First-principles data

When the (001) surface of NbW [P4/nmm] (12.9 Å film) is calculated with DFT-PBEsol, the surface formation energy is 3.19 J/m².
When the (110) surface of TaPtZn₂ [P4mm, no. 99] (6.0 Å thick film) is calculated with PET-OMat-S (machine-learned potential), the surface formation energy is 1.61 J/m².
When the (101) surface of Rh₅Al [P4/mmm, no. 123] (10.6 Å thick film) is calculated with DFT-PBEsol, the surface formation energy is 2.53 J/m².
We ran MACE-MPA-0 (machine-learned potential) on the (112̄0) surface of BeHgS₂ [R3m, no. 160] (9.3 Å thick film) and found that its surface formation energy is 0.03 J/m².